First-principles data

HISS run on an O vacancy in amorphous In-Ga-Zn oxide (In:Ga:Zn = 2:3:1), 174-atom sample no. 1, Fermi level at the conduction band minimum, against ½O2 (remark: a learned potential made the glass; not checked against measurements) finished: formation plus migration energy for long-range diffusion, from the lowest-energy site, charge state +2 = 4.84 eV
PBE0-D3(BJ)//ωB97X-D3(BJ) run on gas-phase dimer dissociation [NbF5]2 → 2 NbF5 (remark: not checked against measurements) finished: dissociation energy at 0 K = 0.79 eV